Formula; Case; Functional; Remark; E_th (thermochemical, 0 K) [eV]
gas-phase ion-pair formation e⁻ + Zr(NMe2)(OH)3 → Zr(OH)3⁻ + NMe2⁺ (rearranged) + e⁻; -; PBE0-D3(BJ)//ωB97X-D3(BJ); not checked against measurements; 9.22
dissociative ionization of the gas-phase pyridine adduct WOCl4·py by electron impact into O⁺, neutral WCl4·py and 2 electrons; py: pyridine; B2GP-PLYP-D3(BJ)//ωB97X-D3(BJ); not checked against measurements; 19.80
gas-phase dissociative electron attachment e⁻ + Hf(iPr)(NMe2)3 → Hf(iPr)(NMe2)2 + NMe2⁻; -; PBE0-D3(BJ)//ωB97X-D3(BJ); not checked against measurements; 3.69
gas-phase dissociative ionization e⁻ + Cr(CO)4(PMe3) → Cr(CO)4⁺ + PMe3 + 2 e⁻; -; B2GP-PLYP-D3(BJ)//ωB97X-D3(BJ); "not checked against measurements; a ground state's spin is unsure"; 10.21
gas-phase ion-pair formation e⁻ + SiMe3(hfac) → SiMe3⁺ + hfac⁻ + e⁻; hfac: hexafluoroacetylacetonato; ωB97M-V//ωB97X-D3(BJ); not checked against measurements; 6.75
gas-phase dissociative ionization e⁻ + NbCl4(OtBu) → NbCl3(OtBu) + Cl⁺ + 2 e⁻; -; ωB97M-V//ωB97X-D3(BJ); not checked against measurements; 16.06
the gas-phase dissociative ionization e⁻ + Ti(NHtBu)(OMe)3 → Ti(NHtBu)(OMe)2 + OCH3⁺ (rearranged) + 2 e⁻; -; r2SCAN-D4//ωB97X-D3(BJ); not checked against measurements; 11.55
reaction ScCl3(PH3)(g) + e⁻ → ScCl2(PH3)⁻(g, weakly bound fragment complex) + Cl(g); -; PBE0-D3(BJ)//ωB97X-D3(BJ); "not checked against measurements; another form is lower in this method"; 4.52
gas-phase ion-pair formation e⁻ + SbH2(OSiMe3) → SbH(OSiMe3)⁺ + H⁻ + e⁻; -; ωB97M-V//ωB97X-D3(BJ); not checked against measurements; 9.46
gas-phase ion-pair formation e⁻ + PtF(acac) → PtF⁻ + acac⁺ (rearranged) + e⁻; acac: acetylacetonato; ωB97M-V//ωB97X-D3(BJ); not checked against measurements; 9.84
the gas-phase ion-pair formation e⁻ + SiPhCl2 → SiPhCl⁺ + Cl⁻ + e⁻; -; CCSD(T)//ωB97X-D3(BJ); not checked against measurements; 7.93
gas-phase dissociative ionization e⁻ + Mg(iPr)2 → Mg(iPr)⁺ + iPr + 2 e⁻; -; B2GP-PLYP-D3(BJ)//ωB97X-D3(BJ); not checked against measurements; 8.25
gas-phase dissociative ionization e⁻ + MgCp(SiMe3) → MgCp⁺ + SiMe3 + 2 e⁻; -; r2SCAN-D4//ωB97X-D3(BJ); not checked against measurements; 8.84
the gas-phase dissociative ionization e⁻ + Co(CO)(NO)(thf) → Co(NO)(thf)⁺ + CO + 2 e⁻; thf: tetrahydrofuran; PBE0-D3(BJ)//ωB97X-D3(BJ); "not checked against measurements; a ground state's spin is unsure"; 7.35
gas-phase dissociative electron attachment e⁻ + ScH(tBu)2 → ScH(tBu)⁻ + tBu; -; PBE0-D3(BJ)//ωB97X-D3(BJ); not checked against measurements; 1.84
gas-phase dissociative electron attachment e⁻ + CuCp(OH2) → Cu(OH2) + Cp⁻; -; CCSD(T)//ωB97X-D3(BJ); not checked against measurements; 1.58
gas-phase dissociative electron attachment e⁻ + ZrH(iPr)3 → Zr(iPr)3 + H⁻; -; B2GP-PLYP-D3(BJ)//ωB97X-D3(BJ); not checked against measurements; 2.74
gas-phase dissociative ionization e⁻ + V(SMe)4 → V(SMe)3 + SMe⁺ (rearranged) + 2 e⁻; -; ωB97M-V//ωB97X-D3(BJ); "not checked against measurements; far from the other functionals"; 10.19
the gas-phase dissociative electron attachment e⁻ + TeMePh → TeMe⁻ + Ph; -; r2SCAN-D4//ωB97X-D3(BJ); not checked against measurements; 0.88
gas-phase dissociative ionization e⁻ + Y(NMe2)2(OH) → Y(NMe2)(OH)⁺ + NMe2 + 2 e⁻; -; ωB97M-V//ωB97X-D3(BJ); not checked against measurements; 8.82
gas-phase loss of neutral Cl from NbCl5(py) on electron-impact ionization, giving NbCl4(py)⁺ and 2 outgoing electrons; py: pyridine; PBE0-D3(BJ)//ωB97X-D3(BJ); not checked against measurements; 9.97
the gas-phase dissociative electron attachment e⁻ + In(MeCp)Me → InMe⁻ + MeCp; -; CCSD(T)//ωB97X-D3(BJ); not checked against measurements; 0.98
gas-phase ion-pair formation e⁻ + As(NHMe)3 → As(NHMe)2⁻ + NHMe⁺ (rearranged) + e⁻; -; PBE0-D3(BJ)//ωB97X-D3(BJ); not checked against measurements; 8.01
the gas-phase ion-pair formation e⁻ + WF5(SMe) → WF5⁻ + SMe⁺ (rearranged) + e⁻; -; PBE0-D3(BJ)//ωB97X-D3(BJ); not checked against measurements; 8.10
the gas-phase dissociative electron attachment e⁻ + ScPhCl2 → ScPhCl⁻ (rearranged) + Cl; -; r2SCAN-D4//ωB97X-D3(BJ); not checked against measurements; 4.30
electron-impact appearance of THF⁺ from gaseous WOCl4(thf), with neutral WOCl4 and 2 e⁻ as co-products; thf: tetrahydrofuran; B2GP-PLYP-D3(BJ)//ωB97X-D3(BJ); not checked against measurements; 10.34
gas-phase dissociative electron attachment e⁻ + InH(NMe2)2 → InH(NMe2)⁻ + NMe2; -; CCSD(T)//ωB97X-D3(BJ); not checked against measurements; 0.89
gas-phase dissociative ionization e⁻ + ScCl2(NEt2) → ScCl(NEt2)⁺ + Cl + 2 e⁻; -; B2GP-PLYP-D3(BJ)//ωB97X-D3(BJ); not checked against measurements; 11.05
loss of Cl⁻ from WCl5(NiPr2) on gas-phase electron attachment to leave neutral WCl4(NiPr2); -; B2GP-PLYP-D3(BJ)//ωB97X-D3(BJ); not checked against measurements; -1.39
the gas-phase ion-pair formation e⁻ + Mg(OH)(hfac) → Mg(OH)⁺ + hfac⁻ + e⁻; hfac: hexafluoroacetylacetonato; B2GP-PLYP-D3(BJ)//ωB97X-D3(BJ); not checked against measurements; 8.82
gas-phase dissociative electron attachment e⁻ + HfH(NMe2)2 → Hf(NMe2)2 + H⁻; -; CCSD(T)//ωB97X-D3(BJ); not checked against measurements; 2.10
gas-phase dissociative ionization e⁻ + Co(CO)2(NO)(SMe2) → Co(CO)(NO)(SMe2)⁺ + CO + 2 e⁻; -; ωB97M-V//ωB97X-D3(BJ); "not checked against measurements; far from the other functionals; spin-contaminated"; 7.58